{"compound": "amorphous InGaZnO4 generated with a cooling rate of 3 K/ps", "system": "O atom (neighbours Ga at 1.81 Å (which has 4 O), In at 2.05 Å (5 O), In at 2.13 Å (6 O)), quenched, defect-free, sample ID 7", "method": "r2SCAN", "remark": "not checked against measurements; a learned potential made the glass", "initial-state oxygen 1s core-electron binding energy minus its mean value in the film without defects [eV]": -0.09}